First-principles data

r2SCAN gives Hg2 S3 Zn1 [P3m1, #156] an atomic volume of 23.7 Å3/atom.

r²SCAN+rVV10 gives Cu2BeSiTe4 [I-42m] (at 300 K) a Λ_median of heat-carrying phonons of 180 nm, a median group velocity of heat-carrying phonons of 2.0 km s⁻¹ and a median phonon lifetime (heat-carrying modes) of 75 ps.

r²SCAN+rVV10 predicts that zinc-blende InAs [F-43m] (at 300 K) has a cubic anharmonic force as a percentage of the harmonic force at classical thermal displacements of 19, a percentage of the inverse lifetime of heat-carrying phonons due to four-phonon collisions of 24 and a wave-like tunneling share of κL in percent of 1.

HSE06 gives orthorhombic perovskite LaGaO3 a high-frequency relative permittivity of 4.37, a refractive index (RI) of 2.09, a double refraction of 0.033, a below-gap reflectance of 0.124 and an electronic polarizability of 7.46 Å³ per formula unit.

r²SCAN + SOC predicts that Cl1 Zr1 [R-3m, #166] (remark: The undoped crystal's own electrons and holes change the coefficient by 10 μV/K or more up to 10²⁰ per cm³ at 300 K, up to 10²⁰ at 600 K and up to 10²¹ at 900 K, and the second set's often at heavier doping and lower temperature too. Those values, of which some even have their sign reversed, hang on the overlap, and on giving electrons and holes the same relaxation time. r2SCAN can close a real gap. HSE06 gives these bands no gap) has an intrinsic carrier concentration at 300 K of 4.1e+20 per cm³, an intrinsic carrier concentration at 600 K of 4.8e+20 per cm³ and an intrinsic carrier concentration at 900 K of 5.8e+20 per cm³.

r²SCAN+rVV10 predicts that Cr1 S2 [R3m, #160] (at 300 K) has a median heat-carrier speed in the most thermally conductive direction of 3.2 km s⁻¹ and a median lifetime of the phonons responsible for heat conduction along the easiest heat-flow direction of 17 ps.

HSE06 + SOC predicts that electrons in BPSe4 [I-4] has a thermoelectric power (TEP) at 300 K with doping of 1e+18 per cubic centimetre of -498 μV K⁻¹, a thermoelectric power (TEP) at 300 K with doping of 1e+19 per cubic centimetre of -302 μV K⁻¹, a thermoelectric power (TEP) at 300 K with doping of 1e+20 per cubic centimetre of -124 μV K⁻¹ and a thermoelectric power (TEP) at 300 K with doping of 1e+21 per cubic centimetre of -26 μV K⁻¹.

r2SCAN gives Be1 Na2 Se2 [Ibam, #72] (at 300 K) an a-axis lattice thermal conductivity of 1.8 W/(m·K), a phonon thermal conductivity along b of 1.4 W/(m·K) and a κ_lat (c axis) of 2.5 W/(m·K).

r2SCAN predicts that Pb4ZrTi3O12 [I4mm] has a square root of the per-axis mean-square displacement (MSD) of Pb at 298 K of 0.098 Å, a square root of the per-axis mean-square displacement (MSD) of Zr at 298 K of 0.067 Å, a square root of the per-axis mean-square displacement (MSD) of Ti at 298 K of 0.072 Å and a square root of the per-axis mean-square displacement (MSD) of O at 298 K of 0.094 Å.

r²SCAN+rVV10 predicts that Cs2 Gd6 N2 Te7 [C2/m, #12] (at 600 K) has a lattice thermal conductivity of 0.56 W/(m·K), an isotopically pure lattice thermal conductivity of 0.56 W/(m·K), a lattice thermal conductivity κL for 100 nm grains of 0.50 W/(m·K), a thermal diffusivity α (lattice only) of 0.46 mm²/s, a constant-volume heat capacity of 1.23 MJ/(m³ K) and a heat-capacity-weighted mean anharmonic linewidth relative to frequency (%) of 5.2.

r²SCAN + SOC gives electrons in Bi2 O5 Si1 [C2/c, #15] a thermoelectric power (TEP) at 600 K with doping of 1e+18 per cubic centimetre of -679 μV K⁻¹, a thermoelectric power (TEP) at 600 K with doping of 1e+19 per cubic centimetre of -481 μV K⁻¹, a thermoelectric power (TEP) at 600 K with doping of 1e+20 per cubic centimetre of -285 μV K⁻¹ and a thermoelectric power (TEP) at 600 K with doping of 1e+21 per cubic centimetre of -99 μV K⁻¹.

r²SCAN + SOC gives holes in Ga2Se3 [I41md] a thermoelectric power (TEP) at 600 K with doping of 1e+18 per cubic centimetre of 606 μV K⁻¹, a thermoelectric power (TEP) at 600 K with doping of 1e+19 per cubic centimetre of 410 μV K⁻¹, a thermoelectric power (TEP) at 600 K with doping of 1e+20 per cubic centimetre of 234 μV K⁻¹ and a thermoelectric power (TEP) at 600 K with doping of 1e+21 per cubic centimetre of 102 μV K⁻¹.

r²SCAN + SOC gives holes in alpha-Ti3AlC2 (remark: The undoped crystal's own electrons and holes change the coefficient by 10 μV/K or more up to 10²¹ per cm³ at 300 K, up to 10²¹ at 600 K and up to 10²¹ at 900 K, and the second set's often at heavier doping and lower temperature too. Those values hang on the overlap, and on giving electrons and holes the same relaxation time. r2SCAN can close a real gap. HSE06 gives these bands no gap) a thermoelectric power (TEP) at 600 K with doping of 1e+18 per cubic centimetre of 18 μV K⁻¹, a thermoelectric power (TEP) at 600 K with doping of 1e+19 per cubic centimetre of 18 μV K⁻¹, a thermoelectric power (TEP) at 600 K with doping of 1e+20 per cubic centimetre of 18 μV K⁻¹ and a thermoelectric power (TEP) at 600 K with doping of 1e+21 per cubic centimetre of 20 μV K⁻¹.

r2SCAN predicts that Y3BiO7 [P-1] has a square root of the per-axis mean-square displacement (MSD) of Y at 0 K of 0.036 Å, a square root of the per-axis mean-square displacement (MSD) of Bi at 0 K of 0.026 Å and a square root of the per-axis mean-square displacement (MSD) of O at 0 K of 0.057 Å.

r2SCAN gives C4 Mg3 O12 Sn1 [R32, #155] (remark: has imaginary modes; without LO-TO splitting) a highest phonon wavenumber at q = 0 (without LO–TO splitting) of 1484 cm⁻¹.

r2SCAN predicts that β-Ta [P-42_1m, #113] has an average linear TEC at T = 1000 K of 5.5 10⁻⁶/K and an average linear TEC at T = 1300 K of 5.5 10⁻⁶/K.